Calculated properties

Formula  Symmetry  Case  Theory  Result
tetragonal Y2N  I41/amd, tetragonal  -  r2SCAN meta-GGA  near-Fermi-level density of states (DOS, window half-width ≈ 0.2 eV) 0.938 states/eV per atom
orthorhombic Pb2Y  Cmcm, orthorhombic  -1.5% (100) biaxial strain  HSE06 hybrid DFT  near-Fermi-level density of states (DOS, window half-width ≈ 0.2 eV) 0.449 states/eV per atom
full-Heusler SnFe2Ti  -  [001]–[110] shear strain: +3.6%  vdW-DF3-opt2  near-Fermi-level density of states (DOS, window half-width ≈ 0.2 eV) 0.275 states/eV per atom; mean Fermi velocity ⟨vF⟩ 1.543 10⁵ m/s; energy difference ΔE with respect to the unstrained lattice 6.090 meV per atom; stress in shear 4.020 GPa
tetragonal InAu5Sb  P4/mmm, tetragonal  -  GGA-PBEsol  near-Fermi-level density of states (DOS, window half-width ≈ 0.2 eV) 0.325 states/eV per atom